DFT results

Task: estimate the LDA result for Ag2 Ti1 [P4/nmm] (remark: without LO-TO splitting).
Answer: ω_max(Γ) 311 1/cm

Task: estimate the LDA (VWN) result for Ni1 Pt2 [I4/mmm].
Answer: density of electronic states g(E) within roughly 0.2 eV on either side of the Fermi level 1.674 states/eV per atom, mean magnitude of the group velocity on the Fermi surface 3.255 10⁵ m/s, near-E_F spin polarization -30.72 % and maximum local spin moment 0.720 Bohr magnetons